First-principles data

Si(110) contacted by Hf$_5$Sn$_3$ was studied in r2SCAN with HSE06 band edges (remark: this method failed its lab check), where its n-type Schottky barrier height equals 0.35 eV and its p-type Schottky barrier height equals 0.77 eV. GaN covered by Si$_{0.9}$Zn$_{0.1}$O$_{1.9}$ was studied in r2SCAN with hybrid band edges (remark: a learned potential made the glass; this method failed a lab check: barrier for electrons), where its conduction band offset (Si$_{0.9}$Zn$_{0.1}$O$_{1.9}$ minus GaN) equals 3.19 eV. InGaAs$_2$(001) contacted by La was studied in r2SCAN with HSE06 band edges (remark: this method failed a lab check: a barrier's change between two contacts on one III–V crystal; this method failed a lab check: a barrier's change between two nitrides or other such compounds on Si or Ge), where its n-type Schottky barrier height equals -0.40 eV and its p-type Schottky barrier height equals 0.92 eV. CuZn(110) on HfO2(101) (tetragonal zirconia structure) was studied in r2SCAN+rVV10 with HSE06 band edges, where its n-type Schottky barrier height equals 2.29 eV. Os(0001)/CaF$_2$(110) was studied in r2SCAN+rVV10 with HSE06 band edges, where its n-type Schottky barrier height equals 4.59 eV. 3C-SiC(100) contacted by Ag was studied in r2SCAN with HSE06 band edges (remark: this method failed its lab check), where its n-type Schottky barrier height equals 0.50 eV and its p-type Schottky barrier height equals 1.73 eV. Measurements on Ag on SiC (3C) find a Schottky barrier for electrons of 0.4 eV (n-type, as-deposited contact). Measurements on Ag on SiC (6H) find a Schottky barrier for holes of 1.15 eV (p-type, photoresponse). Cd$_2$SeTe(001) contacted by ZrVSi was studied in r2SCAN with HSE06 band edges (remark: this method failed its lab check), where its n-type Schottky barrier height equals -0.01 eV and its p-type Schottky barrier height equals 1.10 eV. O-terminated diamond(110) contacted by LaSi$_2$ was studied in r2SCAN with HSE06 band edges (remark: this method failed its lab check), where its n-type Schottky barrier height equals 3.05 eV and its p-type Schottky barrier height equals 2.25 eV. Within r2SCAN+rVV10 with HSE06 band edges, I-4 Ni3P(100) on P-4m2 InGaAs2(100) [zincblende (110)] (remark: this method failed a lab check: a barrier's change between two metals on one substrate) is found to have an n-type Schottky barrier height of 0.16 eV and a p-type Schottky barrier height of 0.40 eV. 4H-SiC(000$\bar{1}$) contacted by ZrRh$_3$ was studied in r2SCAN with HSE06 band edges (remark: this method failed its lab check), where its n-type Schottky barrier height equals 1.44 eV and its p-type Schottky barrier height equals 1.70 eV. Within r2SCAN+rVV10 with HSE06 band edges, TiRe(111) on MgTiO$_3$(0001) (remark: this method failed a lab check: a barrier's change between two metals on one substrate) is found to have an n-type Schottky barrier height of 0.98 eV and a p-type Schottky barrier height of 4.28 eV. Within r2SCAN+rVV10 with HSE06 band edges, Zn(0001)/Ca-terminated CaZrO$_3$(010) is found to have an n-type Schottky barrier height of 1.90 eV. Ho(0001) on SrSe(100) was studied in r2SCAN+rVV10 with HSE06 band edges (remark: this method failed a lab check: a barrier's change between two metals on one substrate; 4f levels left out), where its n-type Schottky barrier height equals 0.14 eV and its p-type Schottky barrier height equals 2.80 eV. Within r2SCAN with HSE06 band edges, ZrNi on SiGe(001) (remark: this method failed its lab check) is found to have an n-type Schottky barrier height of 0.47 eV and a p-type Schottky barrier height of 0.56 eV. Within r2SCAN with HSE06 band edges, Bi on Cd2SeTe(110) (remark: this method failed a lab check: a barrier's change between two contacts on one III–V crystal; this method failed a lab check: a barrier's change between two nitrides or other such compounds on Si or Ge) is found to have an n-type Schottky barrier height of -0.03 eV and a p-type Schottky barrier height of 1.13 eV. Within r2SCAN+rVV10 with HSE06 band edges, TbMg(100) on ZnSe(100) (remark: this method failed a lab check: a barrier's change between two metals on one substrate; 4f levels left out) is found to have an n-type Schottky barrier height of 0.76 eV and a p-type Schottky barrier height of 1.58 eV. Pm-3n V3Sn(110) on P-4m2 InGaP2(100) [zincblende (110)] was studied in r2SCAN+rVV10 with HSE06 band edges (remark: this method failed a lab check: a barrier's change between two metals on one substrate), where its n-type Schottky barrier height equals 0.70 eV and its p-type Schottky barrier height equals 1.08 eV. Within r2SCAN with HSE06 band edges, IrSi on N-terminated diamond(110) (remark: this method failed its lab check) is found to have an n-type Schottky barrier height of 2.40 eV and a p-type Schottky barrier height of 2.90 eV. P42/mnm IrO2(101) on I-4 InPS4(100) was studied in r2SCAN+rVV10 with HSE06 band edges (remark: this method failed a lab check: a barrier's change between two metals on one substrate), where its n-type Schottky barrier height equals 2.40 eV and its p-type Schottky barrier height equals 1.06 eV. Within r2SCAN+rVV10 with HSE06 band edges, Ti$_2$AlN(10$\bar{1}$0) on hexagonal GaN(10$\bar{1}$0) (remark: this method failed a lab check: a barrier's change between two metals on one substrate) is found to have an n-type Schottky barrier height of 1.02 eV and a p-type Schottky barrier height of 2.18 eV. Within r2SCAN with HSE06 band edges, GaN(000$\bar{1}$) contacted by Re$_3$B (remark: this method failed its lab check) is found to have an n-type Schottky barrier height of 0.79 eV and a p-type Schottky barrier height of 2.36 eV. Within r2SCAN+rVV10 with HSE06 band edges, Cr(110)/Ta$_3$N$_5$(110) is found to have an n-type Schottky barrier height of 0.19 eV. diamond(100) contacted by TaB was studied in r2SCAN with HSE06 band edges (remark: this method failed its lab check), where its n-type Schottky barrier height equals 4.51 eV and its p-type Schottky barrier height equals 0.79 eV. Si(110) contacted by WSi$_2$, with Mo segregation was studied in r2SCAN with HSE06 band edges (remark: this method failed its lab check), where its n-type Schottky barrier height equals 0.59 eV and its p-type Schottky barrier height equals 0.53 eV.